First-principles data

Formula	Symmetry	System	Functional	Result
TlLiMg3O4	Cm	-	SevenNet-0+D3(BJ) (machine-learned potential)	softest optical mode frequency at q = 0 (negative if unstable) -26.28 cm^-1
Au3VTe4	P-43m	-	LDA	softest optical mode frequency at q = 0 (negative if unstable) 37.14 cm^-1
CsSrP	P4/nmm	-	LDA	softest optical mode frequency at q = 0 (negative if unstable) 36.49 cm^-1
Ti3Si4C7	R3m	-	HSE06	softest optical mode frequency at q = 0 (negative if unstable) 50.89 cm^-1
MoHfFeAl	P4mm	-	SevenNet-0 (machine-learned potential)	softest optical mode frequency at q = 0 (negative if unstable) 100.8 cm^-1
Y2CN2O2	P-3m1	strained +2.25% in shear between [11-20] and [1-100]	GGA-PBEsol	softest optical mode frequency at q = 0 (negative if unstable) 119.9 cm^-1; average ε∞ 4.123; orientationally averaged refractive index in the long-wavelength limit 2.031
W3MoS5Se3	P3m1	-0.8% uniaxial strain along [11-20]	r2SCAN+D3(BJ)	softest optical mode frequency at q = 0 (negative if unstable) 16.66 cm^-1
K2SrSiO4	I-42m	-	GGA-PBEsol	softest optical mode frequency at q = 0 (negative if unstable) 13.32 cm^-1; average ε∞ 2.889; orientationally averaged refractive index in the long-wavelength limit 1.700; birefringence Δn (ne − no) 0.059